DFT results

When the point defect Sb(Se) in beta-InSe (1/16 substitution) is calculated with r²SCAN+D4 (remark: doubtful: it includes the strain energy of another functional's geometry), the energy of substitution is 2.15 eV.
When the point defect Cd(Ag) (site 2 of 3) in AuAg5 (space group P-3m1, no. 164) (1/20 substitution) is calculated with DFT-PBEsol, the energy of substitution is -0.35 eV.